Q: What does r2SCAN give for CoNi₂CuAl₄ (R3̄m)?
A: The magnetic moment is 0.00 Bohr magnetons per atom.

Task: estimate the r2SCAN result for Sc₂MgTi (P4/mmm).
Answer: absorptive part of the interband relative permittivity at 0.5 eV 69, absorptive part of the interband relative permittivity at 0.75 eV 50, absorptive part of the interband relative permittivity at 1 eV 37, absorptive part of the interband relative permittivity at 1.25 eV 32, absorptive part of the interband relative permittivity at 1.5 eV 24 and absorptive part of the interband relative permittivity at 2 eV 19